Calculated properties

At the r²SCAN level, Li₃SbS₄ in I-42m, No. 121 shows a calculated band gap of 2.64 eV.

According to PBEsol, In₅AlAs₆ in R3, No. 146 (remark: without LO-TO splitting) has a highest-frequency Γ mode without LO–TO splitting of 323 cm-1.

At the DD-r²SCANH level, KHClI in Pm, No. 6 (at 4 GPa) shows a calculated E_g^dir of 6.105 eV.

At the MS0 level, LiZnSH in R-3m, No. 166 shows a mean atomic volume of 14.5 A^3/atom.

According to PET-OMAD-S (machine-learned potential), PdCu₄As in F-43m, No. 216 has a ΔE_f of 0.04 eV/atom.

According to HSE06, Pt₃Ag₂Cu in P-3m1, No. 164 (-2% uniaxial strain along [11-20]) has a calculated band gap of 0.00 eV.

According to r²SCAN+rVV10, H₂AlBr₅ in P1, No. 1 (remark: doubtful: it includes the strain energy of another functional's geometry) has a ΔE_f of -0.93 eV/atom.

At the mBJ level, Pb₂ScNbO₆ in R-3, No. 148 shows an electron band mass of 0.92 m_0.

At the GFN1-xTB (tight binding) level, Ga₃PAs₂ in Pmm2, No. 25 shows a mean atomic volume of 23.5 A^3/atom.

At the optB86b-vdW level, KNaIn₂Si₂ in P4mm, No. 99 shows a mean atomic volume of 26.5 A^3/atom.

At the PBEsol level, Sr₂MnO₂Cl₂ in I4/mmm, No. 139 shows a mean atomic volume of 17.6 A^3/atom.

According to rVV10, 2H-VTe₂ has a magnetic moment of 0.31 μ_B/atom.

According to PBEsol, Sc₃TaO₇ in C222₁, No. 20 has a D_calc of 5.612 g cm⁻³, an average nearest-neighbor distance ⟨d_NN⟩ of 2.011 Å, an a of 7.197 Å, a lattice parameter b of 9.976 Å, a unit-cell edge length c of 7.052 Å and a mean first-shell distance at the Sc site of 2.263 Å.

At the r²SCAN level, Sr₂AuO₂I in R-3m, No. 166 shows a D_calc of 5.914 g cm⁻³, an average nearest-neighbor distance ⟨d_NN⟩ of 2.395 Å, an a of 4.127 Å, a unit-cell edge length c of 30.34 Å and an average I-site bond length (18 nearest neighbors) of 3.822 Å.

At the r²SCAN level, HfAsN in P4/nmm, No. 129 (remark: without LO-TO splitting) shows a highest-frequency Γ mode without LO–TO splitting of 689 cm-1.

At the HSE12s+SOC level, Sc₄Ta₄Sn₃Ge in I4mm, No. 107 shows a D(E) averaged from about 0.4 eV below to about 0.4 eV above E_F of 0.627 states/eV per atom.